{"formula": "AgCuGa2", "sg": "No. 139", "xc": "r²SCAN-L", "formation energy per atom [eV per atom]": 0.1}
{"formula": "Sc2GaAl3", "sg": "Pmm2", "xc": "GAM", "formation energy per atom [eV per atom]": -0.4}
{"formula": "In4SnS3", "sg": "No. 139", "xc": "PBEsol", "formation energy per atom [eV per atom]": -0.4}
{"formula": "Ba2SrHf2O7", "sg": "I4/mmm", "xc": "WC", "formation energy per atom [eV per atom]": -3.5}
{"formula": "K2Li2TiTe4", "sg": "No. 21", "xc": "PET-OMat-S+D3(BJ) (machine-learned potential)", "formation energy per atom [eV per atom]": -0.9}
{"formula": "InGa5As3Sb3", "sg": "P3m1", "xc": "PET-MAD-S 1.6 (machine-learned potential)", "formation energy per atom [eV per atom]": -0.3}
{"formula": "CuInSiO4", "sg": "Imma", "xc": "PBEsol", "formation energy per atom [eV per atom]": -1.7}
{"formula": "CoAl5", "sg": "No. 140", "xc": "SevenNet-l3i5 (machine-learned potential)", "formation energy per atom [eV per atom]": -0.3}
{"formula": "SrNb2O6", "sg": "C2/m", "xc": "WC", "remark": "doubtful: it includes the strain energy of another functional's geometry", "formation energy per atom [eV per atom]": -2.9}
{"formula": "Rb2SeCl4Br2", "sg": "No. 139", "xc": "BLYP", "formation energy per atom [eV per atom]": -1.1}
{"formula": "GaSnO2", "sg": "No. 166", "xc": "PBEsol", "formation energy per atom [eV per atom]": -1.5}
{"formula": "Sc2Ru3Sn", "sg": "No. 65", "xc": "PET-MAD-S 1.6 (machine-learned potential)", "formation energy per atom [eV per atom]": -0.6}